Within PBEsol ΔSCF on r2SCAN+rVV10 geometries, a surface Si atom (bonded to 3 Co, and to N of the adsorbate; 0.2 Å above the adsorbate-free surface's top heavy atom) beside intact adsorbed SiMe3(NMe2) on adsorbate-free CoSi<sub>2</sub>(111) cut to expose an intact Si-Co-Si sandwich layer (coverage = 0.91/nm2) (remark: its lab check passed, but had no case like this) is found to have a core-level Si 2p3/2 binding energy (from the Fermi level, calibrated to one measured line) of 99.51 eV and a core-level Si 2p3/2 binding-energy shift (relative to the substrate's own line) of -0.07 eV.
Interstitial oxygen next to interstitial oxygen in monoclinic hafnium oxide (charge -1, spin 1/2, about C1 symmetry, nucleus: O with 1 O at 1.46 Å and 3 Hf at 2.17 to 2.79 Å, part of the defect, 4.48 Å from the atom with the most spin) was studied in PBEsol on HSE06 geometries (remark: this charge is never the stable one), where its isotropic ¹⁷O hyperfine coupling a equals 0.10 MHz, its axial ¹⁷O hyperfine coupling b (A∥ = a + 2b) equals -0.18 MHz, its quadrupole coupling eQVzz/h of ¹⁷O equals -17.6 MHz and its net spin on the atom (in its Voronoi cell) equals 0.001 electrons.
Interstitial Cu in B4C (space group Cm) (with the pure elements as reservoirs) was studied in r2SCAN with HSE06 band edges (remark: a lower state may be missing; not checked against measurements), where its formation energy with Fermi level in mid gap equals 3.64 eV and its most stable charge with Fermi level in mid gap equals 1 e.
Be solute atom at an Ru lattice site near the I2 SF on (0001) of hexagonal Ru (ruthenium) (space group P6<sub>3</sub>/mmc) was studied in RPBE on r2SCAN geometries (remark: not checked against measurements), where its segregation energy (on the site nearest the fault plane, negative if bound) equals -0.193 eV.
A germanium-on-silicon substitution in β-silicon nitride (charge -1, spin 1/2, about Cs symmetry, nucleus: N with 3 Si at 1.74 Å, 3.0 Å from the atom with the most spin) was studied in HSE06 (remark: this charge is never the stable one), where its net p spin on the atom (in its PAW sphere) equals 0.008 electrons.
An In atom (bonded to 5 O and 1 H; to 5 O without the defect; 1.97 Å from the defect) at interstitial H (charge -1; as H on metal; nearest metals In at 1.9 Å, In at 2.0 Å, Ga at 3.0 Å, In at 3.1 Å and In at 3.4 Å) in amorphous In-Ga oxide (In:Ga = 3:1) was studied in r2SCAN (remark: such values missed their lab check, which had only other elements; a learned potential made the glass; usually not the lowest form at this charge; includes a lasting rearrangement of the glass), where its quadrupole coupling C_Q of ¹¹⁵In equals 361 MHz and its field-gradient asymmetry η equals 0.72.
Within RPBE + dilute-defect thermodynamics, a vacant silicon site in orthorhombic TiSi<sub>2</sub> (titanium disilicide) (space group Cmcm) (4-fold Wyckoff position with m2m site symmetry, lowest form of this kind found) (remark: the same calculation in r2SCAN missed its lab check on diffusion in compounds) is found to have an effective (Arrhenius) formation energy at 300 °C (stoichiometric crystal) of 0.81 eV, an effective (Arrhenius) formation energy at 300 °C (0.2 at.% excess Si) of 1.21 eV and an effective (Arrhenius) formation energy at 300 °C (0.2 at.% excess Ti) of 0.05 eV.
Within r2SCAN, a Ga atom (bonded to 5 O at 1.89 to 2.03 Å) in amorphous In-Ga-Zn oxide (In:Ga:Zn = 1:2:1) (defect-free, quenched sample 2) (remark: such values missed their lab check; a learned potential made the glass) is found to have a quadrupole coupling C_Q of ⁷¹Ga of -18.5 MHz and a field-gradient asymmetry η of 0.71.
The etch step F2(g) → F (on a further Si) + F (on its neighbour Ge and the site's own Ge), with the surface's Ge-Ge (the named bond) parted (the first reaction of F2 near the Ge-Ge back bond of (*Ge)2(*SiH)GeH) on Si<sub>0.5</sub>Ge<sub>0.5</sub>(100) 2×1 with a single H bonded to each dimer atom (1.22 nm² surface cell) was studied in r2SCAN+rVV10 (remark: not checked against measurements; one random arrangement of the alloy), where its reaction energy (from the separated reactants to the product) equals -5.19 eV.
Cl at the Σ3(112)[1-10] symmetric tilt GB in fcc Cu (replacing Cu, 6.39 solute atoms per nm²) was studied in r2SCAN + Landauer transport (remark: this method missed its lab check on pure metals' clean boundaries; the solute changed the boundary's structure; may not be converged), where its specific resistance added to the clean boundary's equals 0.892 fΩ m², its specific resistance equals 0.997 fΩ m², its mean electron reflection probability equals 52.9 % and its Landauer conductance per area equals 0.5306 ×10¹⁵ S/m².
A titanium-on-aluminum substitution in AlN (aluminum nitride) (charge state +1, free-carrier scattering neglected, defect concentration 1 × 10²⁰ cm⁻³) was studied in PBEsol (partly with r2SCAN force constants) + T-matrix and Boltzmann transport (remark: the same calculation in r2SCAN missed its lab check on dopants that give free carriers), where its mean phonon-defect scattering rate from the mass change alone (2 THz) equals 0.087 ns⁻¹, its mean phonon-defect scattering rate from the mass change alone (3 THz) equals 0.52 ns⁻¹, its mean phonon-defect scattering rate from the mass change alone (4 THz) equals 2.1 ns⁻¹, its mean phonon-defect scattering rate from the mass change alone (6 THz) equals 30 ns⁻¹, its mean phonon-defect scattering rate from the mass change alone (8 THz) equals 35 ns⁻¹ and its mean phonon-defect scattering rate from the mass change alone (12 THz) equals 28 ns⁻¹.
a coherent epitaxial Re film on Rh(100) (1 ML) was studied in r2SCAN+rVV10, where its work function equals 5.43 eV, its shortest distance from the first layer to substrate Rh equals 2.63 Å, its Bader charge per atom of the first layer equals 0.18 e, its magnitude of the top layer's Hirshfeld spin moment per atom equals 0.00 μB and its top layer's d-band centre relative to the Fermi level equals -0.97 eV.
Within LAK + Boltzmann transport with a constant mean free path, tetragonal Hf<sub>4</sub>CuP (space group P4/mcc) (crystal structure from r2SCAN) (remark: not checked against measurements) is found to have a transverse orbital magnetoresistance Δρ/ρ (averaged over three axes, with field times mean free path at 100 T nm) of 5.6 %, a transverse orbital magnetoresistance Δρ/ρ (averaged over three axes, with field times mean free path at 1000 T nm) of 110 %, a longitudinal orbital magnetoresistance Δρ/ρ (averaged over three axes, with field times mean free path at 100 T nm) of 2.6 % and a longitudinal orbital magnetoresistance Δρ/ρ (averaged over three axes, with field times mean free path at 1000 T nm) of 31 %.
perovskite-phase BaZrO<sub>3</sub> (zero-stress I4/mcm structure, a<sub>pc</sub> ≤ b<sub>pc</sub> ≤ c<sub>pc</sub>, single domain, fixed strain, T = 0 K) was studied in LDA, where its static permittivity along a equals 47.9, its static permittivity along b equals 48.5 and its static permittivity along c equals 44.6.
An O atom (bonded to 1 In and 2 Ga; 3.06 Å from the defect) at an O vacancy (charge +2; the missing O was bonded to 3 In and 1 Zn; nearest metals In at 2.1 Å, Zn at 2.2 Å, In at 2.4 Å, In at 2.9 Å and Ga at 3.0 Å) in amorphous InGaZnO4 was studied in LAK on r2SCAN geometries (remark: such values missed their lab check; a learned potential made the glass), where its quadrupole coupling C_Q of ¹⁷O equals 5.28 MHz.
Within HSE06 ΔSCF on r2SCAN geometries, an O atom (of a hydroxyl; neighbours In at 2.17 Å (which has 6 O), In at 2.17 Å (5 O), In at 2.18 Å (5 O); H at 1.048 Å; 1.05 Å from the defect) at interstitial H (charge -1; as a hydroxyl; nearest metals In at 2.7 Å, In at 2.8 Å, In at 2.8 Å, In at 2.8 Å and In at 2.9 Å) in amorphous In-Zn oxide (In:Zn = 5:1) (remark: a learned potential made the glass; metals trap two of the electrons, and in HSE06 such forms are almost never as stable as charge +1; includes a lasting rearrangement of the glass; without the cell's charged background, about 0.2 eV higher per unit of positive charge) is found to have a core-level O 1s binding-energy shift (relative to its element's mean in the defect-free film) of 0.78 eV.
A substitutional magnesium impurity next to a lattice vacancy in Mo (molybdenum) (in the lowest-energy configuration along its migration path) was studied in RPBE (remark: a rival form or path lies close; the same calculation in PBEsol missed its lab check), where its lowest principal value of the elastic dipole (positive if it expands the crystal) equals -8.6 eV, its middle principal value of the elastic dipole (positive if it expands the crystal) equals -4.7 eV and its highest principal value of the elastic dipole (positive if it expands the crystal) equals -4.7 eV.
Within r2SCAN, an O atom (bonded to 2 Ga and 1 Zn at 1.83 to 1.96 Å) in amorphous Ga-Zn oxide (Ga:Zn = 2:1) (defect-free, quenched sample 1) (remark: such values missed their lab check; a learned potential made the glass) is found to have a quadrupole coupling C_Q of ¹⁷O of 6.51 MHz and a field-gradient asymmetry η of 0.21.
A vacant boron site next to a vacant nitrogen site in zinc blende boron nitride (charge -1, spin 1/2, about Cs symmetry, nucleus: B with 4 N at 1.52 to 1.59 Å, 1.52 Å from the atom with the most spin, mean of 2 alike) was studied in PBEsol on HSE06 geometries, where its isotropic ¹¹B hyperfine coupling a equals -10.2 MHz, its axial ¹¹B hyperfine coupling b (A∥ = a + 2b) equals 2.17 MHz, its quadrupole coupling eQVzz/h of ¹¹B equals -0.60 MHz and its net spin on the atom (in its Voronoi cell) equals 0.001 electrons.
Within RPBE, regular gallium-oxygen bond near the interface of amorphous HfO<sub>2</sub> on amorphous InGa<sub>3</sub>Zn<sub>2</sub>O<sub>8</sub> (2.2 Å into the amorphous InGa3Zn2O8 from interface 1, total charge 0, reaction: Ga-O + HF → Ga-F + H-O) (remark: one path at one site in one model; the bonds that change differ from those named; an end point may not be fully relaxed; the path dips below its end; the products have a lower arrangement; not checked against measurements) is found to have an energy of the final state relative to the neutral site alone and HF in the gas of 1.00 eV.
Within HSE06 on r2SCAN geometries, Al-site Be at the (111) ISF in cubic AlAs (aluminum arsenide) (space group F-43m) (q = -1) (remark: not checked against measurements) is found to have a segregation energy (on the site nearest the fault plane, negative if bound, from the side of the polar fault on which the guest's energy is lower) of 0.049 eV and a segregation energy (on the lowest site near the fault, negative if bound, from the side of the polar fault on which the guest's energy is lower) of 0.022 eV.
Within LDA, Pca21-phase HfO<sub>2</sub> with tin on 3.12% of its cation sites and charge-uncompensated vacancies on 3.12% of its O sites (0 GPa, one Hf<sub>31</sub>SnO<sub>62</sub> quasirandom supercell, spatially uniform +P to −P switching, cross-plane oxygen motion through Pbcm) (remark: the same calculation in r2SCAN+rVV10 missed its lab check; real films switch at far lower fields) is found to have an intrinsic coercive field from the path's steepest slope (forward) of 22.6 MV/cm and an intrinsic coercive field from the path's steepest slope (backward) of 15.6 MV/cm.
Within CCSD(T)//ωB97X-D3(BJ), the ionizing electron–(SiF<sub>3</sub>)<sub>2</sub>O collision in the gas phase that yields the SiF<sub>3</sub>O cation, a neutral SiF<sub>3</sub> fragment and 2 free electrons (parent molecule: hexafluorodisiloxane) (remark: not checked against measurements) is found to have a thermochemical threshold energy at 0 K of 19.16 eV.
Within PBEsol, o-Hf<sub>0.25</sub>Zr<sub>0.75</sub>O<sub>2</sub> (Pca2₁, polar) with 3.12% of O sites vacant and uncompensated (0 GPa, one Zr<sub>24</sub>Hf<sub>8</sub>O<sub>62</sub> quasirandom supercell, spatially uniform +P to −P switching, cross-plane oxygen motion through Pbcm) (remark: not checked against measurements) is found to have a switching barrier of 122.9 meV per formula unit, an energy of the reversed state relative to the start, with the dopants left in place of 3.3 meV per formula unit and a spontaneous polarization (half the charge switched along c) of 64.6 μC/cm².
Within LDA, wurtzite Zn0.67Mg0.33O with Sr on 8.33% of the cation sites (stress-free, one quasi-random Zn28Mg16Sr4O48 cell) (remark: the same calculation in r2SCAN+rVV10 missed its lab check) is found to have an optical permittivity perpendicular to c of 3.97 and an optical permittivity along c of 4.03.
Within ωB97X-D3(BJ), gaseous SnCl4(SMe2)⁻ (doublet, anion of: tetrachloro(dimethyl sulfide)tin) is found to have a shortest Sn-Cl distance (center to ligand) of 2.402 Å, a longest Sn-Cl distance (center to ligand) of 2.516 Å, a Sn-S distance of 3.015 Å, a smallest Cl-Sn-Cl angle of 97 degrees, a largest Cl-Sn-Cl angle of 154 degrees and a smallest Cl-Sn-S angle of 81 degrees.
the gas-phase dissociation GaH2(NMe2) → GaH2 + NMe2 was studied in PBE0-D3(BJ)//ωB97X-D3(BJ) (remark: not checked against measurements), where its bond dissociation energy at 0 K equals 3.29 eV.
Within scalar-relativistic r2SCAN, the Be + Hf system (two neutral atoms in free space) (lowest-lying state found, rV(r)/(Z_1Z_2) in atomic units) (remark: not checked against measurements) is found to have a screening function (0.45 Å apart) of 0.0687, a screening function (0.5 Å apart) of 0.0556 and a screening function (0.6 Å apart) of 0.0376.
the Co + Ag system (two neutral atoms in free space) (pair energy minus the sum of the isolated-atom energies, lowest state found) was studied in scalar-relativistic MP2 (remark: not checked against measurements; less sure, as one determinant describes the pair poorly), where its interaction energy (1.1 Å apart) equals 83.13 eV and its interaction energy (1.3 Å apart) equals 33.59 eV.
Within optB88-vdW//rev-vdW-DF2, the reaction Si(CH3)(OC(CH3)(CHC(CH3)(O)))* → acac* + SiCH3* on Ir(111) (acac: acetylacetonate) (remark: not checked against measurements) is found to have a reaction energy (each species adsorbed separately) of 0.28 eV.
gaseous Se(NEtMe)(OH) (name: (ethylmethylamido)(hydroxo)selenium) was studied in ωB97M-V//ωB97X-D3(BJ), where its Se 4p share of the orbital emptied by vertical ionization equals 80 %, its O 2p share of the orbital emptied by vertical ionization equals 7 %, its N 2p share of the orbital emptied by vertical ionization equals 5 % and its root-mean-square radius of the orbital emptied by vertical ionization equals 1.6 Å.
Within PBEsol, wurtzite-type Al<sub>0.75</sub>Sc<sub>0.25</sub>N with lanthanum substituted on 12.5% of the cation sites (σ = 0, monodomain, single SQS configuration, Al<sub>30</sub>Sc<sub>12</sub>La<sub>6</sub>N<sub>48</sub>) (remark: the same calculation in r2SCAN+rVV10 missed its lab check) is found to have a piezoelectric constant d33 of 22.7 pm/V, a piezoelectric constant d31 of -9.4 pm/V, a piezoelectric constant d15 of -6.6 pm/V and a piezoelectric constant d33,f of a clamped film (along c) of 11.91 pm/V.